Calculated properties

Q: What does RPBE//r2SCAN+rVV10 give for the reaction O-H* + SiH(NMe2)3 → O-SiH(NMe2)2* + HNMe2 (first ligand exchange) on hydroxylated monoclinic HfO2(001), with 7.6 bridging OH per nm² (1.06 nm² supercell) (remark: not checked against measurements)?
A: The energy change on reactant adsorption (adsorbed minus separated) is 0.64 eV, the reaction energy with reactants and products at infinite separation is 1.29 eV, the energy of reaction ΔE_r at the most favourable site studied (reactants and products both separated) is -0.03 eV, the energy of the adsorbed products relative to the separated reactants, prior to desorption is 1.29 eV and the energy change on desorption of the product molecule (adsorbed → gas) is -0.01 eV.

Q: What does r²SCAN give for a Zn atom (bonded to 4 O; 2.49 Å from the defect) at interstitial H (charge -1; as a hydroxyl; nearest metals Zn at 2.5 Å, Zn at 2.6 Å, Zn at 2.6 Å, Ga at 2.7 Å and In at 2.7 Å) in amorphous InGaZnO_x (In/Ga/Zn molar ratio 2/1/3) (remark: not checked against measurements; a learned potential made the glass; it may ionize in a larger cell; metals trap two of the electrons, and in HSE06 such forms are almost never as stable as charge +1; without the cell's charged background, about 0.2 eV higher per unit of positive charge; with the core hole its sign may differ)?
A: The Zn 1s binding energy shift in the initial-state approximation, relative to the Zn mean in the pristine film is -0.02 eV and the ΔE_B(Zn 1s, initial state) with respect to the same site in the defect-free cell is -0.28 eV.

Q: What does binary-encounter-Bethe (BEB) theory on G0W0 levels//ωB97X-D3(BJ) give for gaseous RuBr(CO)4 (name: bromotetracarbonylruthenium) (remark: not checked against measurements)?
A: The total electron ionization cross section at 8 eV is 0.0186 Å², the total electron ionization cross section at 10 eV is 0.423 Å², the total electron ionization cross section at 12 eV is 1.67 Å², the total electron ionization cross section at 15 eV is 3.81 Å², the total electron ionization cross section at 20 eV is 7.69 Å² and the total electron ionization cross section at 30 eV is 14.3 Å².

Task: estimate the HSE06-D3(BJ)//r2SCAN+rVV10 with a ωB97M-V cluster correction result for the reaction N-H* + SiBr4 → N-SiBr3* + HBr (first ligand exchange) on β-Si3N4(0001) with 6.0 NH2 and 6.0 NH per nm² (1.50 nm² cell) (remark: not checked against measurements; includes a rearrangement after desorption).
Answer: energy change on desorption of the product molecule (adsorbed → gas) -0.06 eV

Task: estimate the HSE06//r2SCAN+rVV10 result for initially bare rutile GeO2(110), after replacing 3.7 O per nm² by S (1.07 nm² cell) (remark: a rebuilt layer, which a real surface needn't reach; sensitive to the slab's thickness).
Answer: ΔE_vac vs. the unmodified surface (referenced to the potential deep in the slab) -0.18 eV

Q: What does harmonic transition-state theory on RPBE//rev-vdW-DF2 give for the surface reaction CHC(C)NH_ads → CHC(C)N_ads + H_ads on CoSi2(110), Co/Si termination?
A: The log10(k_1/s⁻¹), forward step, T = 200 °C is 3.0, the log10(k_1/s⁻¹), forward step, T = 300 °C is 4.8, the log10(k_1/s⁻¹), forward step, T = 400 °C is 6.1 and the log10 of the reverse reaction rate per site in s⁻¹ at unit coverages and 300 °C is 5.4.

Q: What does G0W0@ωB97X-D3(BJ)//ωB97X-D3(BJ) give for gaseous GeF4(SMe2) (name: (dimethyl sulfide)tetrafluorogermanium)?
A: The vertical ionization energy from occupied level 13 (counted from the HOMO, degenerate levels as one) is 17.0 eV, the vertical ionization energy from occupied level 14 (counted from the HOMO, degenerate levels as one) is 17.2 eV and the vertical ionization energy from occupied level 15 (counted from the HOMO, degenerate levels as one) is 19.7 eV.

Task: estimate the HSE result for Be in an interstitial position in diamond cubic Si in Fd-3m (charge +1, spin 1/2, about D3d symmetry, nucleus: Si with 4 Si at 2.35 to 2.36 Å, 3.56 Å from the atom with the most spin, mean of 2 alike) (remark: the isotropic part lacks core polarization).
Answer: weakest principal silicon-29 hyperfine coupling -47.5 MHz, middle principal silicon-29 HFC value by magnitude -48.0 MHz and ²⁹Si A-tensor eigenvalue of greatest magnitude -48.0 MHz